DFT results

At the r2SCAN+rVV10 level, one Ru atom adsorbed on two Cu monolayers grown pseudomorphically on W(110) (remark: not checked against measurements; the search for paths was incomplete; a lower route may have been missed; a lower site may have been missed; the adatom is metastable, as it's lower once it enters or rearranges the surface; it may sink or react before it hops; a saddle lies slightly off the traced path; the adatom is partly embedded, or the surface buckles under it; probably depends on the cell's size; functionals disagree on its spin; the added element's arrangement is assumed) shows a ΔE_hop, easy direction of 0.370 eV.
According to DD-r2SCAN, a nearest-neighbor Cᵢ–Hᵢ pair in diamond (C) (net spin 1 μB at charge 0 and 0 μB at charge -1) has an E(−/0) - E_VBM of 4.48 eV and an E_CBM - E(−/0) of 1.10 eV.
According to optB88-vdW//rev-vdW-DF2, the surface reaction CH₃CH₂OH(ads) + Cl(ads) → CH₃CH₂O(ads) + HCl(ads) on Mo(110) bearing 8.0 preadsorbed Cl per nm² (1.12 nm² cell) (remark: the same calculation in rev-vdW-DF2 missed its lab check on clean surfaces' barriers; the barrier may be too high, as the path starts above the reactants' lowest state; the layer rearranges into a higher form than its reference, and a lower one may exist; it binds differently on the clean surface) has a ΔEa,app (covered − clean), with gas-phase reference states of 1.51 eV.
At the HSE06 level, a nearest-neighbor B_Si–Mg_Si pair in beta-Si₃N₄ (space group P6₃/m) (charge -2, spin 1/2, about Cs symmetry, nucleus: Si with 4 N at 1.72 to 1.74 Å, 1.74 Å from the atom with the most spin) (remark: the isotropic part lacks core polarization) shows a ²⁹Si principal hyperfine coupling constant (smallest in magnitude) of 30.1 MHz, an intermediate-magnitude principal value of the ²⁹Si hyperfine tensor of 32.3 MHz and a largest-magnitude principal value of the ²⁹Si hyperfine tensor of 33.3 MHz.
According to r2SCAN+rVV10 on r2SCAN geometries, an extra Ag atom in amorphous SiO2 of ordinary density, built by bond switching (charge +1, Fermi level at mid-gap, mean over cells' lowest sites) (remark: not checked against measurements; the glass is a bond-switching model) has a solution energy with respect to elemental bulk Ag of 1.58 eV and a formation energy with μ_Ag set to the energy of an isolated Ag atom of -1.59 eV.
According to HISS, Ca_Sn in rutile SnO₂ (net spin 3 μB at charge +1 and 2 μB at charge 0) (remark: the spin is unsure) has a mass-weighted displacement ΔQ between charge states +1 and 0 of 3.18 amu^½ Å and a maximum displacement of any atom between the q = +1 and q = 0 geometries of 0.17 Å.
According to transition-state theory on RPBE//r2SCAN+rVV10, the ligand transfer F* + AlH(CH3)2 → H* + AlF(CH3)2, which hands H to a top Hf atom (originally bonded to 6 F) on amorphous HfF4 (1.39 nm² cell) (remark: r2SCAN+rVV10 missed its lab check on barriers; a lower path may exist; one site of one small amorphous model; the barrier may be largely the molecule's release from another site; the products lie above the transition state) has a log10 of the rate per empty site in s⁻¹ for gas-phase reactant at 1 Torr crossing the barrier at 350 °C of -2.0, a base-10 logarithm of the forward rate constant in s⁻¹ at 150 °C, with the adsorbed state as the initial state of -1.7, a base-10 logarithm of the forward rate constant in s⁻¹ at 250 °C, with the adsorbed state as the initial state of 1.0 and a base-10 logarithm of the forward rate constant in s⁻¹ at 350 °C, with the adsorbed state as the initial state of 2.8.
At the r2SCAN with HSE06 band edges level, Auᵢ in rhombohedral perovskite LaAlO₃ (remark: a lower state may be missing; spin-orbit coupling matters here, and is left out; less sure for a partly filled d or f shell; r2SCAN misplaces the host's 4f levels; a charge may not be stable; the host's gap may be too narrow) shows an E(+/2+) - E_VBM of 2.19 eV and an E_CBM - E(+/2+) of 3.13 eV.
According to r2SCAN ΔSCF on r2SCAN+rVV10 geometries, a Cl atom (bonded to Mo, and to Zr of the surface; Cl-Mo 2.70 Å, Cl-surface Zr 2.56 Å) of intact adsorbed MoOCl4 on clean monoclinic ZrO₂(-111) surface (coverage 0.75 per nm²) (remark: its lab check passed, but had no case like this; partly dissociated, with a bond stretched by over 18%) has an EB(Cl 2p3/2) (adsorbate-free surface E_vac = 0, calibrated to one experimental line) of 203.23 eV.
At the ωB97M-V//ωB97X-D3(BJ) level, gaseous MoCl5(thf) (name: pentachloro(tetrahydrofuran)molybdenum) shows a Mo 4d character of the vertically ionized orbital of 59 %, a Cl 3p character of the vertically ionized orbital of 37 % and a √⟨r²⟩ of the orbital emptied upon vertical ionization of 1.7 Å.
At the RPBE//rev-vdW-DF2 level, the reaction N2* → 2 N* on Al/Cu-terminated η2-CuAl(001) (axes b < c < a) (remark: the reactant is unbound in this method, so this means little) shows an energy barrier for the surface reaction from the adsorbed initial state of 2.10 eV.
According to HSE06 (partly with r2SCAN force constants) + T-matrix and Boltzmann transport, B on In's site in bixbyite In2O3 (space group Ia-3) (C2-symmetric In site, charge +3, 1 unpaired electron, B relaxed off the site, no free-carrier scattering, 1e20 defects/cm³) (remark: the same calculation in r2SCAN missed its lab check on dopants that give free carriers; the defect's scattering is probably a little low; leaves out scattering by the defect's spin or reorientation) has a ⟨τph-def⁻¹⟩ at 0.5 THz of 0.15 ns⁻¹, a ⟨τph-def⁻¹⟩ at 1 THz of 2.5 ns⁻¹, a ⟨τph-def⁻¹⟩ at 1.5 THz of 14 ns⁻¹, a ⟨τph-def⁻¹⟩ at 2 THz of 51 ns⁻¹, a ⟨τph-def⁻¹⟩ at 3 THz of 150 ns⁻¹ and a ⟨τph-def⁻¹⟩ at 4 THz of 130 ns⁻¹.
According to r2SCAN on HSE06 geometries, Cr_Al in wurtzite AlN (charge +1, spin 1, about C3v symmetry, nucleus: Al with 4 N at 1.88 to 1.93 Å, 3.11 Å from the atom with the most spin, mean of 3 alike) has a ²⁷Al CQ of 3.50 MHz and a Voronoi spin population of the atom of 0.006 electrons.
At the r2SCAN on HSE06 geometries level, Al on Si's site next to a vacancy of O in ZrSiO4 (space group I41/amd) (charge +2, spin 1/2, about C1 symmetry, nucleus: O with 1 Si at 1.62 Å and 2 Zr at 2.18 to 2.28 Å, 2.45 Å from the atom with the most spin) (remark: in a test radical the isotropic part was over 25% off the all-electron value) shows an isotropic ¹⁷O hyperfine constant A_iso of -5.97 MHz and an electron–nuclear dipolar coupling constant T for ¹⁷O (A∥ = A_iso + 2T) of -3.13 MHz.
According to RPBE//rev-vdW-DF2, the reaction CH3CH2CH2* → CH3CHCH2* + H* on Al-terminated D023-ZrAl3(110) has an energy barrier for the surface reaction from the adsorbed initial state of 1.18 eV.
According to r2SCAN, an In atom (bonded to 5 O; 3.58 Å from the defect) at an O vacancy with one H 3.9 Å away (charge -1; as H on metal; the missing O was bonded to 1 In and 3 Zn; the metals nearest to the vacant site are Zn at 1.5 Å, Zn at 1.7 Å, Zn at 1.8 Å, Zn at 2.6 Å and Zn at 2.9 Å) in amorphous In-Zn oxide (In:Zn = 1:3) (remark: such values missed their lab check, which had only other elements; a learned potential made the glass; metals trap two of the electrons, and in HSE06 such forms are almost never as stable as charge +1) has a nuclear quadrupole interaction constant C_Q(¹¹⁵In) of -116 MHz and an EFG asymmetry parameter η of 0.48.
At the r2SCAN level, interstitial O in NiSi (space group Pnma) (having pushed one Ni off its site) (remark: another form may be the real one; another form has nearly the same energy) shows a relaxation volume in a 192-site supercell of 11.5 Å³, a minimum interatomic distance between the defect atom and Si of 1.73 Å and a Q_Bader(O), defect atom of -1.77 e.
According to B3LYP-D4/C-PCM with no outer waters, [Hf(C₉H₆NO)(OH)₅]²⁻(aq) (pentagonal bipyramidal, singlet, ligand bound by 1 phenolic O and 1 ring N; ligand, in any protonation state: 8-hydroxyquinolinate) has a highest harmonic frequency of 3833 1/cm.
According to optB86b-vdW on r2SCAN geometries, Re migration by the vacancy mechanism in TaN (space group P-62m) (on Ta's site, paired with a vacancy of Ta) (remark: the same calculation in r2SCAN missed its lab check; may not be converged with the cell's size) has an activation energy of diffusion at a fixed vacancy concentration of 3.23 eV.
At the ωB97M-V//ωB97X-D3(BJ) level, the gas-phase protolysis TaCp(CO)4 + HCOOH → Ta(HCOO)(CO)4 + CpH shows a κ_Eckart (highest TS, 100 °C) of 4.7, a κ_Eckart (highest TS, 200 °C) of 2.4, a κ_Eckart (highest TS, 300 °C) of 1.8 and a κ_Eckart (highest TS, 400 °C) of 1.5.
At the rev-vdW-DF2 level, an ordered monolayer of the carboxylic acid C12H24O2 (R-COOH → RCOO* + ½ H2, R = undecyl) on bare Al(111) surface (3.63 molecules per nm², 1 per cell) (remark: not checked against measurements) shows a WF of the uncoated surface of 4.27 eV.
At the PW6B95-D3(BJ)//ωB97X-D3(BJ) level, the reactant complex of the gas-phase ligand exchange BHBr2 + BH3 → BH2Br + BH2Br (singlet) (remark: not checked against measurements) shows a ΔH(298 K) relative to separated reactants of -111.6 kJ/mol.
According to HSE06, a nearest-neighbor Al_Ga–Mg_Ga pair in wurtzite GaN (space group P6₃mc) (charge 0, spin 1/2, about C1 symmetry, nucleus: Ga with 4 N at 1.91 to 1.96 Å, 1.91 Å from the atom with the most spin, the lower in isotropic coupling's size of 2 such) (remark: may not be the lowest state of this charge; not fully relaxed; the cell is far too small for this state; the isotropic part lacks core polarization) has a smallest-magnitude principal value of the ⁶⁹Ga hyperfine tensor of -31.4 MHz, a middle principal value of A(⁶⁹Ga) by magnitude of -34.4 MHz and a ⁶⁹Ga principal hyperfine coupling constant (largest in magnitude) of -34.9 MHz.
At the DD-PBE0 on HSE06 geometries level, Co_Ge in diamond-cubic Ge (space group Fd-3m) (at the measured lattice, charge 0, spin 1/2, about C3v symmetry, nucleus: Ge with 4 Ge at 2.45 to 2.47 Å, 3.97 Å from the atom with the most spin, mean of 6 alike) (remark: may be spin-contaminated; the isotropic part lacks core polarization) shows an a_iso(⁷³Ge) of -2.16 MHz and a ⁷³Ge anisotropic hf coupling A_aniso (A∥ = A_iso + 2A_aniso) of 0.69 MHz.
According to r2SCAN on r2SCAN+rVV10 geometries, an I atom (bonded to Si) of intact adsorbed SiI4 on (0001) face of ruthenium with 25% of its hcp hollows filled by oxygen in a 2×2 superstructure (coverage 0.99 per nm²) (remark: at best metastable, as a reacted form is lower; a charge-transfer final state, so the main line may lie higher) has a Q_Bader of I (final state, incl. core-hole charge) of 0.03 e and a core-hole-induced increase in the adsorbate's Bader electron count (overestimates CT) of 0.98.
At the r2SCAN level, an O atom (bonded to 1 In and 3 Zn; 2.59 Å from the defect) at interstitial H (charge -1; as H on metal; nearest metals Zn at 1.7 Å, Zn at 1.8 Å, Zn at 2.9 Å, Zn at 2.9 Å and In at 3.1 Å) in amorphous In-Ga-Zn oxide (In:Ga:Zn = 5:1:6) (remark: such values missed their lab check; a learned potential made the glass; usually not the lowest form at this charge) shows a ¹⁷O quadrupole coupling C_Q (eQV_zz/h) of 1.72 MHz and an EFG asymmetry parameter η of 0.80.
According to r2SCAN, a single interstitial Mo atom in a-Ge₂As₃Se₅ (charge 0, mean over cells) (remark: not checked against measurements; a learned potential made the glass; charge or spin leaves the guest in some cells; the guest binds to a flaw of the glass in some cells; a lower path may be missing; a saddle is unconfirmed) has a migration energy barrier to a distance of 10 Å, referenced to the lowest site of 2.40 eV.
According to ωB97M-V with measured sublimation enthalpies and rev-vdW-DF2's formation energy of the solid, the reaction NiCp2(g) + 3 Al(N(CH3)2)3(g) → NiAl3(s) + 9 CH3NCH2(g) + 5 C2H2(g) + 9/2 H2(g) (remark: this method missed its lab check) has a ΔrH(298 K) of 19.87 eV.
At the RPBE on rescaled r2SCAN geometries level, B bound to the Mo vacancy in cubic Mo₃Si (space group Pm-3n) (B next to 2 Si and 6 Mo) (remark: not checked against measurements) shows a vacancy trapping energy of interstitial boron neglecting zero-point energy (positive when trapping is favorable) of 3.07 eV and a B–vacancy binding energy (relative to interstitial B, positive for attraction, with r2SCAN ZPE correction) of 3.12 eV.
At the r2SCAN+rVV10 with HSE06 band edges level, Na on Mg's site in Mg3CdTe4 (space group P-43m) (an ordered alloy, in the growth that favours it most, with chemical potentials relative to the elements of -1.67 eV for Na and -1.96 eV for Mg) (remark: not checked against measurements) shows a charge-state +1 formation energy (EF at the VB maximum) of 1.37 eV, a charge-state -1 formation energy (EF at the VB maximum) of 1.96 eV and a defect formation energy with EF halfway between the VBM and CBM of 0.58 eV.
At the harmonic transition-state theory on optB88-vdW//rev-vdW-DF2 level, the reaction AlI3* → AlI2* + I* on Al/Sc-terminated Al3Sc(111) precovered with 2.5 (MeCp) per nm² (2.03 nm² cell) (remark: the same calculation in rev-vdW-DF2 missed its lab check on clean surfaces' barriers; the surface itself rearranges; it may split as it lands; may include a further rebuilding of the surface; may be too fast, as any rise to the separated fragments isn't counted) shows a log10 of the forward rate coefficient in s⁻¹ at 200 °C of 11.6, a log10 of the forward rate coefficient in s⁻¹ at 300 °C of 11.7 and a log10 of the forward rate coefficient in s⁻¹ at 400 °C of 11.8.
According to r2SCAN+rVV10, rock salt Zn0.67Mg0.33O with Se on 4.17% of the anion sites (stress-free, one quasi-random Zn32Mg16O46Se2 cell) has a V/N_cation of 19.79 Å³.